Calculated properties

Within r²SCAN, CSi$_{7}$ (space group Amm2) ((100) plane strained biaxially by +2.4%, remaining dimensions unchanged) is found to have a mean distance to the nearest neighbour of 2.178 Å, a shortest distance from C to its first shell of neighbours of 2.039 Å and a longest distance from C to its first shell of neighbours of 2.156 Å.
La7Ni3 (space group P63mc) (+2% biaxial strain in the (10-10) plane, other dimensions held) was studied in PBE, where its mean distance to the nearest neighbour equals 2.897 Å, its shortest distance from La to its first shell of neighbours equals 2.847 Å and its longest distance from La to its first shell of neighbours equals 3.128 Å.
Within r²SCAN, Hf$_{2}$NbO$_{6}$ (space group P$\bar{3}$m1) ((0001) plane strained biaxially by +3%, remaining dimensions unchanged) is found to have a mean distance to the nearest neighbour of 2.197 Å, a shortest distance from O to its first shell of neighbours of 2.186 Å and a longest distance from O to its first shell of neighbours of 2.577 Å.
TlNaF2 (space group R-3m) (on the lattice of KNaF2) was studied in PBEsol, where its mean distance to the nearest neighbour equals 2.408 Å and its mean distance from the Tl site to its 6 nearest neighbours equals 2.677 Å.